{"formula": "Ga2Ir(111) surface", "sg": "Fm-3m", "case": "sites: 1", "xc": "RPA, on RPBE's structures", "adsorption energy of H in the RPA [eV]": -0.19}
{"formula": "B1 zirconium carbide(100) surface", "case": "sites: 1", "xc": "RPA, on RPBE's structures", "adsorption energy of H in the RPA [eV]": -0.47}
{"formula": "CsCl-type MgPd", "sg": "Pm-3m", "case": "(110) surface, sites: 2", "xc": "RPA, on RPBE's structures", "adsorption energy of H in the RPA [eV]": -0.31, "adsorption energy of CO in the RPA [eV]": -0.65, "adsorption energy of H less that of CO in the RPA [eV]": 0.34}
{"formula": "Nb4N5", "sg": "I4/m", "case": "(001) surface, sites: 1", "xc": "RPA, on RPBE's structures", "adsorption energy of H in the RPA [eV]": 0.11}